DFT results

crystal, symmetry, system, theory, electron effective mass [m_e], experiment
corundum-type In2O3, "R-3c, #167", +3.6% biaxial strain in the (0001) plane, LAK, 0.17, unstrained In2O3 (Ia-3): electron mass 0.3 m_e (density-of-states)